Simulation summary

Within r2SCAN, monoclinic La$_4$Si$_7$ [C2/m, monoclinic] is found to have a shortest Si–Si bond length of 2.36 Å and a shortest La–Si distance of 3.11 Å.

NaSrZnF6 [P312] was studied in r2SCAN, where its E$_{form}$ equals -2.90 eV per atom.